Calculated properties

We ran SevenNet-0+D3(BJ) (machine-learned potential) on BaAl2HfO6 in R32 and found that its lowest optical phonon at the zone centre (negative if imaginary) is -239.5 cm⁻¹. We ran vdW-DF2 on K5NaS3 in P-62m and found that its lowest optical phonon at the zone centre (negative if imaginary) is -63.88 cm⁻¹. We ran PBEsol+D3(BJ) on ordered Mg0.5Cd0.5S0.75Se0.25 in Cmmm (+2% biaxial strain in (010), no Poisson relaxation) and found that its lowest optical phonon at the zone centre (negative if imaginary) is -75.69 cm⁻¹. We ran PET-OMAD-S (machine-learned potential) on LiBe2Ge2 in P4/nmm and found that its lowest optical phonon at the zone centre (negative if imaginary) is 70.23 cm⁻¹. When MgZnO2 in P4/mmm (-3% biaxial strain in the (001) plane) is calculated with rigid-ion Morse (force field), the lowest optical phonon at the zone centre (negative if imaginary) is 198.7 cm⁻¹. When ZrSiO4 in R-3m is calculated with GGA-PBEsol, the lowest optical phonon at the zone centre (negative if imaginary) is -296.5 cm⁻¹, the mean electronic relative permittivity is 6.026 and the long-wavelength refractive index (mean over directions) is 2.455. Experiment gives ZrSiO4 (zircon, I41/amd) an electronic permittivity of 3.84 (at optical frequencies, approximate) and a refractive index of 1.95 (at 589 nm). When AlBAs2 in R3m is calculated with SevenNet-l3i5 (machine-learned potential), the lowest optical phonon at the zone centre (negative if imaginary) is 91.31 cm⁻¹. We ran GGA-PBEsol on ordered Sc0.25Al0.75N in Pm-3m (+2% uniaxial deformation along [110]) and found that its lowest optical phonon at the zone centre (negative if imaginary) is 232.3 cm⁻¹ and its mean electronic relative permittivity is 6.691. When BaPbRu2O6 in Imm2 is calculated with MACE-MPA-0 (machine-learned potential), the lowest optical phonon at the zone centre (negative if imaginary) is 17.48 cm⁻¹. We ran EAM (force field) on TiWAl6 in P4/mmm (remark: doubtful: it relaxed to a cell whose proportions differ from the given one's by over 8%) and found that its lowest optical phonon at the zone centre (negative if imaginary) is 84.99 cm⁻¹. When In2PAs in P-4m2 is calculated with GFN1-xTB (tight binding), the lowest optical phonon at the zone centre (negative if imaginary) is 33.22 cm⁻¹. When CoNi2Pd in I-4m2 is calculated with EAM (force field), the lowest optical phonon at the zone centre (negative if imaginary) is 161.0 cm⁻¹. When K2TeO3 in P-3 (-1.5% biaxial strain in the (0001) plane) is calculated with GGA-PBEsol, the lowest optical phonon at the zone centre (negative if imaginary) is 71.04 cm⁻¹, the mean electronic relative permittivity is 2.948, the long-wavelength refractive index (mean over directions) is 1.717 and the birefringence (extraordinary less ordinary index) is -0.064. We ran GGA-PBEsol on K2Sb2ZrS6 in P-3 and found that its lowest optical phonon at the zone centre (negative if imaginary) is 63.77 cm⁻¹. When BaMnSn2 in I4/mmm is calculated with PET-OMat-S (machine-learned potential), the lowest optical phonon at the zone centre (negative if imaginary) is 19.15 cm⁻¹. When Mn3Ni3AsP2 in P-62m is calculated with PET-OMat-S (machine-learned potential) (remark: not the ground state), the lowest optical phonon at the zone centre (negative if imaginary) is 108.0 cm⁻¹. We ran GGA-PBEsol on PbZrO3 in P4mm (lattice parameters set to PbTiO3 values) and found that its lowest optical phonon at the zone centre (negative if imaginary) is 66.20 cm⁻¹, its mean electronic relative permittivity is 6.663, its long-wavelength refractive index (mean over directions) is 2.581 and its birefringence (extraordinary less ordinary index) is -0.092. As measured, unstrained PbZrO3 (Pbam) has an electronic permittivity of 4.8 and a refractive index of 2.16 (at 589 nm, least principal value). When YAl2Si2 in P-3m1 (P = 8 GPa) is calculated with r2SCAN meta-GGA, the lowest optical phonon at the zone centre (negative if imaginary) is 169.3 cm⁻¹. When Sc2O3 in R-3c (-2% uniaxial deformation along [1-100]) is calculated with GGA-PBEsol, the lowest optical phonon at the zone centre (negative if imaginary) is 203.9 cm⁻¹. We ran SevenNet-l3i5 (machine-learned potential) on ordered Sn0.5Ge0.4Si0.1 in R3m and found that its lowest optical phonon at the zone centre (negative if imaginary) is 25.46 cm⁻¹. When LiMgAs in Pnma is calculated with GGA-PBEsol, the lowest optical phonon at the zone centre (negative if imaginary) is 93.41 cm⁻¹. We ran PBE+D3(BJ) on ordered W0.5Mo0.5SSe in P-6m2 and found that its lowest optical phonon at the zone centre (negative if imaginary) is 32.35 cm⁻¹. When ordered Sc0.5Al0.5N in P4/mmm is calculated with GGA-PBE (remark: doubtful), the lowest optical phonon at the zone centre (negative if imaginary) is 137.3 cm⁻¹ and the mean electronic relative permittivity is 9.293. We ran GGA-PBEsol on PbZr3O4F6 in Fm-3m and found that its lowest optical phonon at the zone centre (negative if imaginary) is 54.95 cm⁻¹. We ran PET-OMat-S (machine-learned potential) on zinc blende ZnO (-1% (111) biaxial strain) and found that its lowest optical phonon at the zone centre (negative if imaginary) is 369.6 cm⁻¹. When NaNbSe2 in P63/mmc is calculated with GGA-PBEsol, the lowest optical phonon at the zone centre (negative if imaginary) is 39.61 cm⁻¹. When 1T-HfS2 in P-3m1 (+2% uniaxial strain along [11-20]) is calculated with PBE+D3(BJ), the lowest optical phonon at the zone centre (negative if imaginary) is 146.5 cm⁻¹. When a sheet of TaS2 is calculated with PET-OMat-S (machine-learned potential), the lowest optical phonon at the zone centre (negative if imaginary) is 227.8 cm⁻¹. When Cd2Zn2Se2TeS in P3m1 is calculated with r2SCAN meta-GGA, the lowest optical phonon at the zone centre (negative if imaginary) is 28.32 cm⁻¹. When ZrS2 in P-3m1 is calculated with PBE+D3(BJ), the lowest optical phonon at the zone centre (negative if imaginary) is 159.0 cm⁻¹. When RbYOSe in Pmm2 is calculated with GGA-PBEsol, the lowest optical phonon at the zone centre (negative if imaginary) is 40.77 cm⁻¹. We ran GGA-PBEsol on delta-WN in P-6m2 (+5.4% shear strain between [11-20] and [0001]) and found that its lowest optical phonon at the zone centre (negative if imaginary) is 393.1 cm⁻¹.